* C [Fd-3m], Ag on C's site, net spin 2 μB at charge +1 and 3 μB at charge 0: r²SCAN (remark: the spin is unsure; this method missed its lab check) (+/0) defect level above the top of the valence band 1.08 eV, donor ionization energy (+/0) 3.28 eV
* the reaction SiH3Cl* → SiH2Cl* + H* on Si-terminated CoSi2(111) precovered with 9.9 Cl per nm², 1.12 nm² cell: RPBE//rev-vdW-DF2 (remark: the surface itself rearranges; the layer has a lower arrangement that the search missed; the layer rearranges into a higher form than its reference, and a lower one may exist; may include a further rebuilding of the surface; DFT didn't follow the whole path; the reactant is unbound in this method, so this means little) activation barrier relative to the adsorbed reactant 2.18 eV
* bare monoclinic HfO2(001), Si atom (bonded to H and 3 C, and to Hf of the surface) of intact adsorbed SiHMe3, coverage 0.95 per nm²: PBEsol ΔSCF on r2SCAN+rVV10 geometries (remark: its lab check passed, but had no case like this; the surface is metastable, as it has a lower form; at best metastable, as a reacted form is lower) BE(Si 2p3/2) relative to E_vac of the surface prior to adsorption (single-line experimental calibration) 106.31 eV
* substitutional Nb at a lattice site 2.2 Å below the stepped Ir(211) surface: rev-vdW-DF2 height h of Nb above the top atoms of the bare surface -2.16 Å, off-center displacement of Nb 0.09 Å, nearest-neighbor Nb–Ir distance 2.59 Å, partial charge on Nb from Bader analysis 1.52 e, maximum host-atom displacement 0.05 Å
* an adlayer of HfCp on Si-terminated HfSi(210) (axes b < c < a), 2.14 nm² cell: rev-vdW-DF2 (remark: lies above a mixture of thinner and denser layers in rev-vdW-DF2) work function of the adsorbate-covered surface at 1.4 per nm² 3.56 eV, Bader net charge per adsorbed species (mean) at 1.4/nm² 0.28 e, work function of the adsorbate-covered surface at 1.9 per nm² 3.71 eV, Bader net charge per adsorbed species (mean) at 1.9/nm² 0.35 e, work function of the adsorbate-covered surface at 2.3 per nm² 3.24 eV, Bader net charge per adsorbed species (mean) at 2.3/nm² 0.30 e
* amorphous HfO2 on amorphous In3GaZn2O8, Zn atom (bonded to 3 O at 1.86 to 1.92 Å; 1.3 Å from the defect's centre; 1.5 Å into the amorphous In3GaZn2O8 from the interface) at an O vacancy with added 2 H (charge +4; 0.3 Å into the amorphous In3GaZn2O8 from the interface) in a stack: HSE06 ΔSCF (remark: atoms' shifts narrowly missed their lab check; one small model of the interface; includes a wider rearrangement of the stack; the passivant doesn't stay bonded at the defect) Zn 2p binding energy shift with respect to the same atom without the defect 1.89 eV
* wurtzite GaN [P6_3mc], gallium vacancy next to a scandium substitutional on gallium, charge -2, spin 1/2, about C1 symmetry, nucleus: Ga with 4 N at 1.92 to 1.95 Å, 1.93 Å from the atom with the most spin: DD-PBE0 on HSE06 geometries ⁶⁹Ga quadrupole coupling constant -13.9 MHz, Voronoi atomic spin population ρ -0.002 electrons
* Zr4Al3 [P6/mmm], O at a vacancy of Al near Al on Zr's site, replacing one 2d Zr atom: RPBE (remark: not checked against measurements) formation energy relative to that of interstitial O next to a vacancy of Zr, vacancy on the 2d Zr site -0.42 eV
* α-cristobalite SiO2(101) with 4.9 single silanols per nm², band of the wag of CH2 bonded to two C (mixed with the C-C stretch of CH2 bonded to two C; C-C stretch of CH bonded to two C and Ir; the lower in wavenumber of 2 such; one mode per cell) at the reacting site after the step O-H* + Ir(MeCp)(chd) → O-Ir(chd)* + MeCpH (chd = 1,3-cyclohexadiene), 1.6 nm² cell: r2SCAN+rVV10 (remark: not checked against measurements; the product may have lower forms) integrated IR absorption intensity per cell, polarised along the surface normal 0.7 km/mol
* SrZrO3 in the perovskite structure with 1 Ga and 1 F substituting for Zr and O, respectively, per 8 f.u., lowest arrangement found, stress-free, space group P1, pseudocubic axes a ≤ b ≤ c: PBEsol (remark: the same calculation in r2SCAN+rVV10 missed its lab check; the cell is polar, so this may be a frozen ferroelectric's response) soft-mode frequency along the a axis 219 cm^-1, soft-mode frequency ωs in the b direction 195 cm^-1, frequency of the c-polarised soft phonon 100 cm^-1, soft-mode fraction of the ionic dielectric tensor component ε_ion,aa 0.19, ratio of the soft-mode dielectric strength to the ionic permittivity along b 0.09, soft-mode fraction of the ionic dielectric constant along c 0.10
* gaseous NbF4(NEtMe)⁺, doublet, cation of: (ethylmethylamido)tetrafluoroniobium: ωB97X-D3(BJ) (remark: the ion is at best metastable) Nb partial atomic charge (Hirshfeld) 1.17 e, lowest Hirshfeld (stockholder) charge at any one fluorine centre -0.20 e, maximum F partial atomic charge (Hirshfeld) -0.16 e, Hirshfeld charge on the NEtMe ligand 0.55 e, Hirshfeld spin density on Nb 0.00, least positive Hirshfeld spin population of any fluorine atom 0.00
* PtAl2 [Fm-3m], Br trapped at a vacancy of Pt, Br next to 8 Al, including the vacancy's formation, Br taken from HBr with release of H2, removed Pt referred to the pure element: PBEsol on rescaled r2SCAN geometries (remark: not checked against measurements) energy of solution ΔE_sol (ZPE not included) 2.79 eV, solution energy with zero-point vibrational energy (ZPVE) evaluated at the r2SCAN level 2.77 eV
* hydroxylated α-Al2O3(0001), with 15.3 bridging OH per nm², band of the skeletal bend at CH bonded to two C and Ru (mixed with the antisymmetric Ru-C stretch of CH bonded to two C and Ru; one mode per cell) at the reacting site after the step O-H* + Ru(EtCp)2 → O-Ru(EtCp)* + EtCpH, 1.4 nm² cell: rev-vdW-DF2 (remark: not checked against measurements; the product may have lower forms) integrated IR absorption intensity per cell, polarised along the surface normal 3.0 km/mol
* c-Si, native silicon interstitial next to a substitutional boron impurity, net spin 1 μB at charge 0 and 0 μB at charge -1: DD-r2SCAN + one-dimensional multiphonon theory with HSE06 coupling (remark: one charge is never the lowest (negative U); such values missed their lab check badly, and real capture can be far faster) electron-capture cross section of the 0 charge state at 300 K, direct multiphonon process 1.5e-14 cm²
* La impurity at the bcc Mo Σ7 (321)[-111] symmetric tilt GB, most stable site, one solute atom per 0.93 nm²: r²SCAN minimum La-Mo distance from the solute 2.77 Å, net atomic charge of the La solute (Bader) 0.85 e, Voronoi volume of the La solute 20.7 Å^3
* gas-phase IrF6 + In(CH3)3 ligand-exchange product complex before dissociation into Ir(CH3)F5 and In(CH3)2F, quartet: r2SCAN-D4//ωB97X-D3(BJ) (remark: not checked against measurements; strong spin-orbit coupling is left out) 298 K enthalpy referenced to the isolated reactants -282.0 kJ/mol